Calculated properties

compound, case, method, remark, result
gaseous WCp(CO)2, name: dicarbonyl(cyclopentadienyl)tungsten, r²SCAN-D4//ωB97X-D3(BJ), a ground state's spin is unsure, doublet-state electronic energy with respect to the quartet state -0.02 eV
hydroxylated α-cristobalite SiO2(101) with 4.9 single silanols per nm², "reaction O-SiMe3* + NH3 → O-H* + SiMe3(NH2) (inhibitor's displacement; following O-H* + SiMe3(NMe2) → O-SiMe3* + HNMe2; the grafted Si is bonded to one O of the surface), cell cross-section 1.63 nm² parallel to the surface", transition-state theory on r²SCAN+rVV10, not checked against measurements; a higher saddle may lie on the way, log10 of the rate coefficient in s⁻¹ for crossing the barrier out of the adsorbed state at 300 °C -3.6; log10 of the rate coefficient in s⁻¹ for crossing the barrier out of the adsorbed state at 400 °C -1.3
MoBr/Mo(110), -, optB88-vdW//rev-vdW-DF2, "the same calculation in rev-vdW-DF2 missed its lab check; some starts fell apart, so it may be short-lived", formation energy w.r.t. Mo(s) + HBr(g) + H2(g) -1.08 eV
wurtzite AlN with 12.5% Be and 12.5% Sn on the cation sublattice, "0 GPa, Al36Be6Sn6N48 quasirandom supercell, single configuration", r²SCAN+rVV10, -, average AIM (Bader) charge of Al 2.50 e; average AIM (Bader) charge of Sn 2.04 e; average AIM (Bader) charge of Be 1.73 e; average AIM (Bader) charge of N -2.34 e
reaction Mo((CH3)3CN)2(N(CH3)2)(NH2)* → Mo((CH3)3CN)2(N(CH3)2)(NH)* + H* on Mo/N-terminated β-Mo2N(001), -, optB88-vdW//rev-vdW-DF2, the same calculation in rev-vdW-DF2 missed its lab check; the program warned about an electronic state, activation energy (E_a) relative to the adsorbed reactant state 1.47 eV
polar orthorhombic (Pca21) HfO2 with Mg on 3.12% of the cation sites and compensating vacancies on 1.56% of the O sites, "film constrained in plane to the (001) net of the polar phase, biaxially strained by +3%, own lowest-energy orientation, alloy modeled by one Hf31MgO63 SQS", DFT-LDA, not checked against measurements, smallest pseudocubic lattice constant 4.880 Å; median of the three pseudocubic lattice parameters 5.124 Å; pseudocubic long-axis length 5.329 Å
OH-terminated monoclinic HfO2(-111) (2.3 terminal and 2.3 bridging OH nm⁻²), "reaction SiMe3(NMe2) → SiMe3* + NMe2* (with further changes of bonds; SiMe3(NMe2) = (dimethylamino)trimethylsilane), cell footprint 1.31 nm²", HSE06-D3(BJ)//r²SCAN+rVV10, r2SCAN+rVV10 missed its lab check on barriers; a lower path may exist, ΔE‡ (from the adsorbed state) 1.23 eV; apparent barrier (transition state vs. separated reactants) -0.09 eV
a parallel bilayer of SnSe2 on GaSe sliding from AbbA BcA to AbbA CaB stacking, "sites lettered from the bottom, anions in capitals, strained to a common lattice", r²SCAN+rVV10, not checked against measurements, sliding barrier (out of AbbA BcA stacking) 16.92 meV per unit cell; sliding barrier per area (out of AbbA BcA stacking) 1.367 meV/Å²; sliding barrier (out of AbbA CaB stacking) 11.58 meV per unit cell